Computed values

With HSE06, we obtain for a substitutional aluminum impurity complexed with chromium at an interstitial site in Si (charge 0, spin 5/2, about C3v symmetry, nucleus: Si with 3 Si at 2.34 to 2.39 Å, 1 Al at 2.48 Å and 1 Cr at 2.73 Å, 2.73 Å from the atom with the most spin, mean of 3 alike) (remark: the isotropic part lacks core polarization) a ²⁹Si principal hyperfine coupling constant (smallest in magnitude) of -1.90 MHz, a ²⁹Si A-tensor principal component of second-largest magnitude of 2.47 MHz and a silicon-29 hyperfine interaction along the principal axis of strongest coupling of 3.07 MHz.